According to r²SCAN, orthorhombic LuAsSe [Pnma] has an optical reflectivity R at 450 nm of 32 %, an optical reflectivity R at 550 nm of 47 %, an optical reflectivity R at 633 nm of 49 % and an optical reflectivity R at 650 nm of 50 %. At the r²SCAN level, tetragonal NdRuSi [P4/nmm] shows a stiffness coefficient c$_{11}$ of 205 GPa, a stiffness coefficient c$_{12}$ of 70.9 GPa, a stiffness coefficient c$_{13}$ of 49.5 GPa, a stiffness coefficient c$_{33}$ of 90.4 GPa, a stiffness coefficient c$_{44}$ of 32.6 GPa and a stiffness coefficient c$_{66}$ of 105 GPa. According to HSE, orthorhombic Sr$_{3}$Bi$_{2}$O [Pbam] has a computed bandgap of 0.16 eV. According to r²SCAN, YWO4Br [C2/m] (remark: elastically unstable) has a density ρ of 5.52 g/cm^3. At the r²SCAN level, orthorhombic Sr$_{3}$Cu$_{3}$Zn [Cmcm] shows an unscreened intraband plasma energy of 2.77 eV, a minimum unscreened plasma energy over polarizations of 1.79 eV, a lowest plasmon energy of 7.62 eV, a plasmonic quality factor −ε$_{1}$/ε$_{2}$ at 633 nm of 0.91, a solar absorptivity of the opaque material of 31 % and a visible transmittance T$_{vis}$ at a film thickness of 10 nm of 40 %. According to r2SCAN+U, triclinic Zn$_{2}$MnNbO$_{6}$ [P1] has a shortest Mn–O bond length of 1.90 angstrom, a shortest Nb–O bond length of 1.91 angstrom and a shortest Zn–O bond length of 1.94 angstrom. At the r2SCAN+U level, triclinic KMnPO$_{4}$ [P$\bar{1}$] shows an E$_{f}$ of -2.49 eV per atom. According to r²SCAN, VCrMnSi [F-43m] has a real part of the relative permittivity at 633 nm of 22 and an imaginary relative permittivity (2nk) at 633 nm of 23. According to r²SCAN, monoclinic ordered CoSb$_{0.25}$As$_{0.75}$ [Pm] has a shear modulus of 70.8 GPa, a modulus of elasticity of 177 GPa, a Poisson's ratio ν of 0.25, a density ρ of 8.42 g/cm^3, a hydrostatic bulk modulus of 113 GPa and a universal anisotropy index A^U of 0.41. At the r2SCAN+rVV10 level, triclinic C$_{20}$H$_{14}$F$_{4}$I$_{2}$N$_{2}$O$_{4}$ [P$\bar{1}$] shows a stiffness coefficient c$_{11}$ of 13.5 GPa, a stiffness coefficient c$_{12}$ of 8.2 GPa, a stiffness coefficient c$_{13}$ of 8.8 GPa, a stiffness coefficient c$_{22}$ of 12.5 GPa, a stiffness coefficient c$_{23}$ of 11.7 GPa and a stiffness coefficient c$_{33}$ of 34.9 GPa. At the r²SCAN level, tetragonal Mg$_{2}$PdCu [P4/mmm] shows a 4d orbital population per Pd atom (occupied states) of 9.7, a palladium 4d band centre (filled states only, Fermi level at zero) of -3.24 eV, a 3d orbital population per Cu atom (occupied states) of 9.9 and a copper 3d band centre (filled states only, Fermi level at zero) of -3.09 eV. At the r²SCAN level, tetragonal TiFe$_{2}$Pt [P4/mmm] shows a volume of 13.6 Å³/atom. According to r²SCAN, rhombohedral SrMgRhZn [R3m] has a mean net atomic charge of Sr from Bader analysis of 1.30 e, a mean net atomic charge of Mg from Bader analysis of 1.11 e, a mean net atomic charge of Rh from Bader analysis of -1.98 e and a mean net atomic charge of Zn from Bader analysis of -0.43 e. According to r2SCAN+rVV10, tetragonal KMnBi [P4/nmm] has a density-of-states mass of conduction electrons of 0.16 m0, an effective density of states for electrons at T = 300 K of 1.6e+18 cm^-3, an energy separation to the next conduction band of the same spin of 0.50 eV, a hole effective mass of 0.67 m0, a m*$_{DOS}$,h of 3.7 m0 and a VB effective density of states at 300 K of 1.8e+20 cm^-3. At the r2SCAN+U+rVV10 level, K2Ni(CO3)2·4H2O [P21/c] shows a magnetic moment at the Ni site of 1.73 μB. According to r2SCAN+SOC, cubic AgNi$_{5}$Se$_{8}$ [F$\bar{4}$3m] has a spin magnetisation of 0.06 T. At the r2SCAN+U+rVV10 level, quadruple perovskite Cs$_{4}$Bi$_{2}$MnCl$_{12}$ shows a conduction-band effective mass of 0.80 m0. According to r2SCAN+U, CrPO4 [P-1] has an E$_{f}$ of -2.40 eV per atom. According to r²SCAN, VCr2Ni9 [P4/mmm] has a V 3d partial density of states at the Fermi level per eV per V atom of 0.53, a Cr 3d partial density of states at the Fermi level per eV per Cr atom of 1.08 and a Ni 3d partial density of states at the Fermi level per eV per Ni atom of 0.48. According to r2SCAN+U, Rb3CeF6 [#14] has an E above hull of 25 meV/atom and a density ρ of 3.85 g/cm^3. According to r²SCAN, Ba3Pd2Sn4 [C2/m] has an average atomic basin volume of barium from Bader analysis of 29.8 Å^3, an average atomic basin volume of palladium from Bader analysis of 30.5 Å^3 and an average atomic basin volume of tin from Bader analysis of 35.4 Å^3. At the r²SCAN level, Mg3ZnIn2 [P4/mmm] shows an interband contribution to ε$_{2}$ at 3 eV of 6.2 and an interband contribution to ε$_{2}$ at 5 eV of 1.2. According to r²SCAN, monoclinic Ti$_{2}$Rh$_{2}$SbAs [Pm] has a shortest Ti–Rh bond length of 2.49 angstrom, a shortest Rh–As bond length of 2.53 angstrom and a shortest Rh–Sb bond length of 2.60 angstrom. According to r²SCAN, orthorhombic CaLa$_{2}$Au [Cmcm] has a N(E$_{F}$) of 0.94 per eV per atom. At the r²SCAN level, tetragonal RuIn$_{3}$ [P4$_{2}$/mnm] shows a V$_{zz}$ at the Ru nucleus of 2.13 ×10²¹ V/m², a η$_{Q}$(Ru) of 0.03, an unsigned quadrupole coupling constant (QCC) of Ru of 23.6 MHz and a maximum ruthenium nuclear quadrupole resonance (NQR) frequency of 7.09 MHz. At the r2SCAN+rVV10 level, monoclinic C$_{14}$H$_{19}$NO$_{3}$ [Cc] shows a V$_{zz}$ at the N nucleus of -6.93 ×10²¹ V/m², a η$_{Q}$(N) of 0.28, an unsigned quadrupole coupling constant (QCC) of N of 3.42 MHz and a maximum nitrogen nuclear quadrupole resonance (NQR) frequency of 2.81 MHz. According to r²SCAN, orthorhombic Sc$_{3}$HfNi$_{2}$ [Pmc2$_{1}$] has a N(E$_{F}$) including spin-orbit coupling of 0.89 per eV per atom and a SOC-corrected cohesive energy of 4.86 eV per atom. According to r²SCAN, Sc6Mn2Ga [Immm] has a N(E$_{F}$) of 0.87 per eV per atom. At the r²SCAN level, tetragonal Sc$_{2}$Ru$_{5}$GaSi$_{2}$ [P4/mbm] shows a bulk resistivity times mean free path along the axis where the product is largest of 22.9 ×10⁻¹⁶ Ω m². According to r²SCAN, Y2Pd3AuSi4 [P-4m2] has an Y 4d partial density of states at the Fermi level per eV per Y atom of 0.55, a Pd 4d partial density of states at the Fermi level per eV per Pd atom of 0.17, an Au 5d partial density of states at the Fermi level per eV per Au atom of 0.13 and a Si 3p partial density of states at the Fermi level per eV per Si atom of 0.30. At the r²SCAN level, Tl2Ba2PbCu2O8 [I4/mmm] shows an E$_{f}$ of -1.40 eV per atom. According to HSE, CsCl4 [P21/c] has a computed direct gap E$_{g}$^dir of 3.82 eV and a computed E$_{gap}$ with SO coupling of 3.81 eV.